Task: estimate the PBEsol result for Ga_Ge in Ti2GeO6 (C2/c) (1-in-4 replacement).
Answer: energy of substitution 2.13 eV

Q: What does SevenNet-0 (machine-learned potential) give for Sc substituting for Nb in Ta2NbMo5 (I4/mmm) (1 in 4)?
A: The energy of substitution is 0.21 eV.

Task: estimate the PBEsol result for P_Se (next to 3 In) in In4SnSe8 (R3m) (1-in-16 replacement).
Answer: energy of substitution 2.19 eV

Task: estimate the SOGGA11 result for Ca_Sr (4-fold site) in strontium hafnate (Cmcm) (1-in-8 replacement).
Answer: energy of substitution 0.11 eV

Task: estimate the r²SCAN+SOC result for Ga substituting for Si (site 1 of 2) in HfWSi2C4 (P3m1) (1 in 8).
Answer: energy of substitution 1.30 eV

Q: What does SG4 give for Ca_Ba in Ba2Au4Sn3Sb (C222) (1-in-6 replacement) (remark: doubtful: it includes the strain energy of another functional's geometry)?
A: The energy of substitution is 0.74 eV.

Q: What does SOGGA give for Sn_Si in ScPdSi (Pnma) (1-in-8 replacement) (remark: doubtful: it includes the strain energy of another functional's geometry)?
A: The energy of substitution is 0.83 eV.

Task: estimate the r²SCAN+SOC result for As_Sb in ZrPd2Sb (P63/mmc) (1-in-8 replacement) (remark: doubtful: it includes the strain energy of another functional's geometry).
Answer: energy of substitution 0.20 eV

Task: estimate the r2SCAN result for Pb_Hf in HfNi2Si2 (I4/mmm) (1-in-5 replacement).
Answer: energy of substitution 4.65 eV

Q: What does r2SCAN give for Ti_Ir in iridium oxide (Pa-3) (1-in-16 replacement)?
A: The energy of substitution is -6.68 eV.

Task: estimate the HSE06 result for Ti substituting for Nb in NbNiB (P-62m) (1 in 9) (remark: doubtful: it includes the strain energy of another functional's geometry).
Answer: energy of substitution -0.18 eV

Q: What does vdW-DF-cx give for Pb_Sn (next to 4 S and 2 Se) in ZrSnS3Se (C2/m) (1-in-4 replacement) (remark: doubtful: it includes the strain energy of another functional's geometry)?
A: The energy of substitution is 1.09 eV.

Q: What does r2SCAN give for As substituting for Te (6-fold site) in CsYZnTe3 (Cmcm) (1 in 18)?
A: The energy of substitution is 1.91 eV.

Q: What does PET-OMat-S (machine-learned potential) give for Ti_Y in MgYCu2 (Fm-3m) (1-in-8 replacement)?
A: The energy of substitution is 0.36 eV.

Task: estimate the mBEEF result for W_Bi in GeBi2Te4 (R-3m) (1-in-8 replacement) (remark: doubtful: it includes the strain energy of another functional's geometry).
Answer: energy of substitution 2.11 eV

Q: What does PBEsol give for Al_Sn in ZrSnS2Se2 (Cc) (1-in-4 replacement)?
A: The energy of substitution is -0.67 eV.

Q: What does HSE06 give for Ta_Sn in Sn2TiO4 (P42/mbc) (1-in-8 replacement) (remark: doubtful: it includes the strain energy of another functional's geometry)?
A: The energy of substitution is 1.04 eV.

Task: estimate the LDA result for I substituting for Se (site 4 of 6) in CaAsSe3 (P1) (1 in 18) (remark: doubtful: it includes the strain energy of another functional's geometry).
Answer: energy of substitution -0.15 eV

Q: What does r2SCAN give for S_Se (3-fold site) in Sb3Se4 (R-3m) (1-in-16 replacement) (remark: doubtful: it includes the strain energy of another functional's geometry)?
A: The energy of substitution is 0.07 eV.

Q: What does HSE06 give for Ag substituting for Pt in Pt3In2 (P63/mmc) (1 in 24)?
A: The energy of substitution is 1.02 eV.

Q: What does MACE-MPA-0 (machine-learned potential) give for Li_Al in alpha-titanium aluminum carbide 312 (1-in-8 replacement)?
A: The energy of substitution is 1.25 eV.

Q: What does vdW-DF3-opt2 give for Si_As in Sr5BiAs2 (Fmmm) (1-in-8 replacement) (remark: doubtful: it includes the strain energy of another functional's geometry)?
A: The energy of substitution is 2.03 eV.

Task: estimate the rVV10 result for Bi_Se (next to 2 Ge and 1 Sn) in a sheet of SnGeSe2 (1-in-16 replacement) (remark: doubtful: it includes the strain energy of another functional's geometry).
Answer: energy of substitution 1.58 eV

Q: What does MACE-MPA-0 (machine-learned potential) give for Pb substituting for Tl in Tl2Pt2O7 (Fd-3m) (1 in 8)?
A: The energy of substitution is -0.88 eV.